amorphous form of InGaZnO4, O atom (neighbours Ga at 1.85 Å (which has 4 O), Zn at 2.11 Å (4 O), Zn at 2.14 Å (4 O), In at 2.17 Å (6 O)), defect-free, quenched sample 2 by DFT-r2SCAN (remark: not checked against measurements; a learned potential made the glass) → initial-state O 1s core-level binding energy shift relative to the O average in the defect-free film 0.54 eV